amorphous GaZnO_x (Ga/Zn = 1/5), Zn atom (neighbours O at 1.93, 1.93 and 2.00 Å; nearest metal Ga at 2.83 Å; 2.03 Å from the defect) at an O vacancy (charge +1; the missing O was bonded to 1 Ga and 3 Zn; nearest metals Ga at 1.7 Å, Zn at 2.0 Å, Zn at 2.6 Å, Zn at 2.8 Å and Ga at 3.2 Å); HSE06 on r²SCAN geometries (remark: a learned potential made the glass; this form is never the stable one in HSE06); s-projected atomic spin population (PAW sphere) 0.026 electrons; p-projected spin density integrated over the atomic PAW sphere 0.039 electrons; local d spin magnetization in the PAW sphere 0.013 electrons
amorphous GaZnO_x (Ga/Zn = 2/1), O atom (neighbours Ga at 1.84 Å (which has 4 O), Ga at 1.94 Å (4 O), Zn at 2.08 Å (4 O); 2.67 Å from the defect) at an O vacancy holding two H (charge +1; as H2; the missing O was bonded to 2 Ga and 2 Zn; nearest metals Ga at 2.2 Å, Ga at 2.3 Å, Zn at 2.3 Å, Zn at 2.4 Å and Zn at 3.4 Å); HSE06 on r²SCAN geometries (remark: a learned potential made the glass; this form is never the stable one in HSE06); s-projected atomic spin population (PAW sphere) 0.008 electrons; p-projected spin density integrated over the atomic PAW sphere 0.039 electrons
a-InGaZnO (In:Ga:Zn = 1:4:1), Zn atom (neighbours O at 1.92, 1.98 and 2.03 Å; nearest metal Ga at 2.62 Å; 2.28 Å from the defect) at an O vacancy holding one H (charge 0; as H on metal; the missing O was bonded to 1 In, 1 Ga and 1 Zn; nearest metals Zn at 2.3 Å, Ga at 2.4 Å, In at 2.6 Å, Ga at 2.9 Å and Zn at 3.1 Å); LAK on r²SCAN geometries (remark: a learned potential made the glass; this form is never the stable one in HSE06); s-projected atomic spin population (PAW sphere) 0.046 electrons; p-projected spin density integrated over the atomic PAW sphere 0.049 electrons; local d spin magnetization in the PAW sphere 0.010 electrons
amorphous InGaZnO4, O atom (neighbours Ga at 1.83 Å (which has 3 O), Zn at 1.91 Å (4 O), Zn at 1.97 Å (4 O); 3.16 Å from the defect) at an O vacancy holding one H (charge 0; as H on metal; the missing O was bonded to 1 Ga and 2 Zn; nearest metals Ga at 1.9 Å, Zn at 1.9 Å, Zn at 2.2 Å, Zn at 3.4 Å and Ga at 3.8 Å); HSE06 on r²SCAN geometries (remark: a learned potential made the glass; it may ionize in a larger cell; this form is never the stable one in HSE06); s-projected atomic spin population (PAW sphere) 0.010 electrons; p-projected spin density integrated over the atomic PAW sphere 0.045 electrons